First-principles data

1. Pb4SnS2Se3 (R-3m): SevenNet-0 (machine-learned potential) shear modulus (VRH average) 20.15 GPa, E_VRH 52.71 GPa, C11 72.06 GPa, C12 27.98 GPa, C13 37.95 GPa, C33 59.71 GPa
2. Ni₇Co₂Fe₃ (P2/m, no. 10): MEAM (force field) shear modulus (VRH average) 91.99 GPa, E_VRH 238.3 GPa, ω_max(Γ) of the simulation cell 304.1 1/cm, VRH Poisson's ratio 0.295, longitudinal sound velocity vl (polycrystalline) 6.083 km s⁻¹, vt (polycrystal) 3.277 km s⁻¹
3. Re₃VHf₂ (P6₃/mmc, no. 194): SevenNet-l3i5 (machine-learned potential) shear modulus (VRH average) 9.68 GPa, E_VRH 28.64 GPa, C11 260.2 GPa, C12 224.7 GPa, C13 213.8 GPa, C33 258.3 GPa
4. Al₂SnO₄ (Ama2, no. 40): SevenNet-0+D3(BJ) (machine-learned potential) shear modulus (VRH average) 31.99 GPa, E_VRH 81.51 GPa, ω_max(Γ) of the simulation cell 871.2 1/cm, VRH Poisson's ratio 0.274, longitudinal sound velocity vl (polycrystalline) 5.089 km s⁻¹, vt (polycrystal) 2.839 km s⁻¹
5. SnMn₂Ti (Ama2, no. 40): MACE-MPA-0 (machine-learned potential) shear modulus (VRH average) 29.37 GPa, E_VRH 78.12 GPa
6. TaTiSiGe (Pmmn, no. 59): PET-OMat-S (machine-learned potential) shear modulus (VRH average) 55.45 GPa, E_VRH 147.5 GPa, ω_max(Γ) of the simulation cell 382.4 1/cm
7. Zn2Sn2As3P (C2): MACE-MPA-0+D3(BJ) (machine-learned potential) shear modulus (VRH average) 27.44 GPa, E_VRH 73.01 GPa, ω_max(Γ) of the simulation cell 319.2 1/cm, enthalpy of mixing ΔH_mix from the I-42d end members ZnSnAs₂ and ZnSnP₂ 0.304 meV per atom, VRH Poisson's ratio 0.330, longitudinal sound velocity vl (polycrystalline) 4.531 km s⁻¹
8. ZrHf₂SSe₅ (Cm, no. 8): PET-OMAD-S+D3(BJ) (machine-learned potential) shear modulus (VRH average) 32.52 GPa, E_VRH 78.21 GPa, ω_max(Γ) of the simulation cell 296.0 1/cm, enthalpy of mixing ΔH_mix from the Cm end members Hf₃SSe₅ and Zr₃SSe₅ -1.066 meV per atom, VRH Poisson's ratio 0.203
9. Ni₆Pt (C2/m, no. 12): MEAM (force field) shear modulus (VRH average) 79.54 GPa, E_VRH 210.4 GPa
10. Si3GeN4O2 (P1): GGA-PBE shear modulus (VRH average) 84.07 GPa, E_VRH 203.4 GPa, enthalpy of mixing ΔH_mix from the Cmc21 end members Si₂N₂O and Ge₂N₂O 2.641 meV per atom, VRH Poisson's ratio 0.210, longitudinal sound velocity vl (polycrystalline) 8.436 km s⁻¹, vt (polycrystal) 5.113 km s⁻¹
11. Cd₆Se₅S (P31m, no. 157): Stillinger-Weber (force field) shear modulus (VRH average) 32.79 GPa, E_VRH 81.98 GPa, enthalpy of mixing ΔH_mix from the P63mc end members CdSe and CdS 1.849 meV per atom, VRH Poisson's ratio 0.250, longitudinal sound velocity vl (polycrystalline) 4.190 km s⁻¹, vt (polycrystal) 2.418 km s⁻¹
12. Tl2SrPbI6 (C2/m): PET-MAD-S 1.6 (machine-learned potential) shear modulus (VRH average) 6.56 GPa, E_VRH 17.28 GPa, ω_max(Γ) of the simulation cell 131.0 1/cm, enthalpy of mixing ΔH_mix from the Cmcm end members TlPbI₃ and TlSrI₃ -1.175 meV per atom, VRH Poisson's ratio 0.318, longitudinal sound velocity vl (polycrystalline) 2.084 km s⁻¹
13. ilmenite TiNiO₃ (R-3, no. 148): GGA-PBE shear modulus (VRH average) 79.07 GPa, E_VRH 207.0 GPa, C11 312.4 GPa, C12 159.2 GPa, C13 112.6 GPa, C33 251.5 GPa
14. In₃ScN₄ (Pm-3m, no. 221): GGA-PBE (remark: doubtful) shear modulus (VRH average) 94.40 GPa, E_VRH 235.2 GPa, VRH Poisson's ratio 0.246, longitudinal sound velocity vl (polycrystalline) 6.264 km s⁻¹, vt (polycrystal) 3.637 km s⁻¹, Debye temperature derived from elastic moduli 511.6 K
15. MgZnO2 (P-4m2): GGA-PBE shear modulus (VRH average) 43.83 GPa, E_VRH 117.3 GPa, enthalpy of mixing ΔH_mix from the F-43m end members ZnO and MgO -13.12 meV per atom
16. SnTiSrBaO₆ (F-43m, no. 216): MACE-MPA-0 (machine-learned potential) shear modulus (VRH average) 93.86 GPa, E_VRH 233.1 GPa, ω_max(Γ) of the simulation cell 742.3 1/cm